Computed values

Formula & Space group & System & Theory & Remark & top zone-centre optical mode [cm-1] & observed \\
\hline
tetragonal Al₅PAs₂Sb₂ & I-4m2 & - & PET-OMAD-S+D3(BJ) (machine-learned potential) & without LO-TO splitting & 404 & - \\
tetragonal yttrium indium aluminum phosphide (YIn₂AlP₄) & I4/mmm & - & PET-MAD-S 1.6 (machine-learned potential) & without LO-TO splitting & 357 & - \\
Ba3Al2In4 & C2/m & - & PBEsol & without LO-TO splitting & 244 & - \\
tetragonal barium nickel platinum phosphide (Ba₂Ni₃PtP₈) & P-4m2 & - & SevenNet-l3i5 (machine-learned potential) & without LO-TO splitting & 423 & - \\
tetragonal Y-Cu-Al compound Y₅Cu₄Al & P4/mmm & - & PET-OMat-S (machine-learned potential) & without LO-TO splitting & 235 & - \\
orthorhombic Zr-W compound ZrW₃ & Immm & - & PET-OMAD-S (machine-learned potential) & without LO-TO splitting & 256 & - \\
MgZn2SeTe2 & Immm & - & r²SCAN & without LO-TO splitting & 204 & - \\
tetragonal rubidium lithium mercury telluride (RbLiHgTe₂) & I-4m2 & - & AM05 & without LO-TO splitting & 284 & - \\
CrMn2Ir3 & Amm2 & - & MACE-MPA-0 (machine-learned potential) & without LO-TO splitting & 246 & - \\
trigonal calcium magnesium hafnium phosphide (CaMg₂Hf₉P₃) & P-3m1 & - & MACE-MPA-0 (machine-learned potential) & without LO-TO splitting & 462 & - \\
monoclinic Ag-Cu-Al compound Ag₂CuAl₉ & C2/m & - & PBEsol & without LO-TO splitting & 322 & - \\
CoPd2Zn & P4mm & - & MACE-MPA-0 (machine-learned potential) & without LO-TO splitting & 215 & - \\
Lu4BiSbS4 & P4/mmm & - & PBEsol & without LO-TO splitting & 340 & - \\
rhombohedral Li₃NbS₃Se & R3m & - & PET-OMat-S (machine-learned potential) & without LO-TO splitting & 466 & - \\
hexagonal LiIO₃ & - & +1% uniaxial deformation along [0001] & PBEsol & without LO-TO splitting & 778 & unstrained LiIO3 (P63): highest zone-centre phonon 848 cm⁻¹ (single crystal, E1 polar mode, Raman) \\
orthorhombic C₆H₁₀N₂O₄ & Ibam & at p = 3 GPa & HSE06+D3(BJ) & without LO-TO splitting & 3294 & - \\
rhombohedral yttrium aluminum oxide (Y₃AlO₆) & R3 & at p = 3 GPa & PBEsol & without LO-TO splitting & 662 & - \\
half-Heusler YNiBi & - & +1% (001) biaxial strain & r²SCAN & without LO-TO splitting & 178 & - \\
triclinic C₁₂H₄F₄Cl₂O₂ & P-1 & - & rVV10 & without LO-TO splitting & 3129 & - \\
Cr3Pt4 & I4/mmm & - & PET-OMat-S (machine-learned potential) & without LO-TO splitting & 290 & - \\
tetragonal thallium copper gallium telluride (TlCuGa₂Te₄) & I-42m & - & PET-OMat-S (machine-learned potential) & without LO-TO splitting & 166 & - \\
AuAg2Bi4 & C2/m & - & r²SCAN & without LO-TO splitting & 117 & - \\
tetragonal Ba-Cu-Ga compound BaCu₂Ga₂ & P4/nmm & - & MACE-MPA-0 (machine-learned potential) & without LO-TO splitting & 176 & - \\
La3Pt2CuIn3 & P-62m & - & HSE06 & without LO-TO splitting & 163 & - \\